HfO2 in Pca21, vacancy of O, charge -1, spin 1/2, on the O site with 4 Hf at a mean 2.18 Å, about C1 symmetry, nucleus: Hf with 6 O at 2.05 to 2.23 Å, 3.22 Å from the atom with the most spin by PBEsol on HSE06 geometries (remark: hardly checked against measurements for such a metal; the electron may be partly the host's own; the orbital term is left out, and may be large; the isotropic part lacks core polarization) -> A_iso(¹⁷⁷Hf) 12.9 MHz, b(¹⁷⁷Hf) in A∥ = a + 2b 5.96 MHz